* TiMnRuAl(110) surface (F4̄3m), 8.4 Å thin film: r2SCAN (remark: doubtful: it includes the strain energy of another functional's geometry) E_surf 2.0 J/m²
* Y6RuI10 (P-1), neutral Ru-on-I antisite (site 2 of 5), 34-atom cell: r2SCAN50 (remark: doubtful) calculated largest energy gap near the Fermi level 2.360 eV, calculated ε(lowest unoccupied) − ε(highest occupied) 2.360 eV
* BaCu₂Se₂(112̄0) surface (P3̄m1), 8.3 Å thin film: r2SCAN conduction band minimum below the vacuum level 2.1 eV
* AuCu₆Sn₅ (Pm), Ge dopant on a Sn site (Ge_Sn) (site 4 of 5), 1 out of 10: HSE06 (remark: doubtful: it includes the strain energy of another functional's geometry) substitutional energy -0.3 eV
* PdNiCu₂(112̄0) surface (R3̄m), 6.5 Å thin film: HSEsol (remark: doubtful: it includes the strain energy of another functional's geometry) E_surf 1.7 J/m²
* La3AgSnS7 (P63), Se substituting for S (site 2 of 3), 1 in 14: HSE06 calculated largest energy gap near the Fermi level 2.969 eV, calculated ε(lowest unoccupied) − ε(highest occupied) 2.969 eV
* Hf3Ni4Ge2Si2 (Immm): r2SCAN bulk modulus 180 GPa
* V2Ti2MoC5 (R3m), neutral Ti-on-V antisite (site 2 of 2), 40-atom cell, from the pure elements: r2SCAN defect formation energy -1.0 eV
* Nb₂CrRuN₂ (P4mm): PBEsol bulk modulus 309 GPa
* Nb₂WCrC₂ (P4mm), neutral Nb-on-W antisite defect (Nb_W), 24-atom cell, chemical potentials of the pure elements: MS1 (remark: doubtful: it includes the strain energy of another functional's geometry) defect formation energy -0.4 eV
* CaGeO₃(112̄0) surface (R3̄), 10.3 Å thin film: PBEsol conduction band minimum below the vacuum level 3.1 eV
* Hf2Zr3C2N3 (R3m), P substituting for C (next to 3 Hf and 3 Zr), 1 in 8: r2SCAN+SOC (remark: doubtful: it includes the strain energy of another functional's geometry) substitutional energy 1.3 eV